LDA gives GeI3Na in R3m a hole effective mass (harmonic mean over directions) of 0.101 mₑ.
MACE-MPA-0 (machine-learned potential) predicts that Ag2NiSn in F-43m has a lowest Γ-point phonon frequency excluding acoustic modes (imaginary reported as negative) of 92.41 cm⁻¹.
HSE06 predicts that a 2D form of As4S3Se3 (+2% uniaxial strain along the shortest lattice vector) (remark: doubtful) has an ionization energy of 6.28 eV.
MACE-MPA-0 (machine-learned potential) predicts that RbSn2As3O12 in R-3 has a Hill-averaged shear modulus GH of 35.80 GPa, a Young's modulus E in the Hill approximation of 85.84 GPa, a C11 of 77.14 GPa, a C12 of 15.42 GPa, a C13 of 35.78 GPa and a C33 of 121.0 GPa.
r2SCAN0 gives S3SeSnZr in P3m1 (in the TiSnS3Se lattice) a computed E_gap of 1.56 eV.
r2SCAN predicts that NSiWZr in R3m has an enthalpy of formation of -0.44 eV/atom.
WC gives thenardite (disodium sulfate) in Fddd (under biaxial strain of +4.5% in the (001) plane, other dimensions fixed) (remark: doubtful) a hole effective mass (harmonic mean over directions) of 7.418 mₑ.
r2SCAN predicts that KNbO6W in Imma has a computed minimum direct band gap of 3.393 eV.
MACE-MPA-0 (machine-learned potential) gives FeO3Sc in R3m a lowest Γ-point phonon frequency excluding acoustic modes (imaginary reported as negative) of -106.9 cm⁻¹.
rev-vdW-DF2 predicts that MoTe4W in P-6m2 (biaxial ε∥ = +2%, (0001) plane) has an electron effective mass m* of 0.76 mₑ.
HSE06 predicts that In6PAs5 in Cm (-4.5% biaxial strain in the (100) plane) has a computed E_gap of 0.59 eV.
MACE-MPA-0 (machine-learned potential) gives indium gallium zinc oxide (InGaZnO4) in R3m (biaxial ε∥ = +1%, (0001) plane) a mean atomic volume of 12.3 Å3/atom.
r2SCAN gives Pt7Si4 in Imm2 (under 8 GPa) a N(E) within ~0.4 eV of EF of 0.283 states/eV per atom.
PBEsol gives C2GaV in P6_3mc a computed minimum direct band gap of 0.972 eV.
PET-OMat-S (machine-learned potential) gives CdSe5 in Pmn2_1 (remark: doubtful: it includes the strain energy of another functional's geometry) an enthalpy of formation of -0.01 eV/atom.
PBE predicts that TaNbS5 in Pm has an enthalpy of formation of -0.61 eV/atom.
r2SCAN gives zinc blende ZnS (uniaxial [110] strain of -1.6%) a strain-induced change in total energy of 1.719 meV atom⁻¹ and a σ (uniaxial, tension positive) of -1.637 GPa.
PET-OMat-S (machine-learned potential) gives As2Ga4NSb in Pmm2 a mean atomic volume of 21.4 Å3/atom.
PBEsol predicts that FeIrLi2O4 in R-3m (remark: doubtful: it includes the strain energy of another functional's geometry) has an enthalpy of formation of -1.29 eV/atom.
PET-OMat-S (machine-learned potential) predicts that ReV4W3Zr4 in C2/m (uniaxial [100] strain of -2%) has a strain-induced change in total energy of 2.687 meV atom⁻¹ and a σ (uniaxial, tension positive) of -2.550 GPa.
PBE+U gives Ca3InCrO6 in R-3c an enthalpy of formation of -2.79 eV/atom.
PBE predicts that Ga8SSe3Te4 in P3m1 has a computed minimum direct band gap of 0.226 eV.
PET-OMat-S+D3(BJ) (machine-learned potential) predicts that Al2SSe in R3m has an enthalpy of formation of -0.77 eV/atom.
LDA gives gallium mononitride (GaN) in P6_3/mmc a hole effective mass (harmonic mean over directions) of 1.623 mₑ. Experiment gives GaN (P63mc) a hole mass of 0.6 m_e (300 K).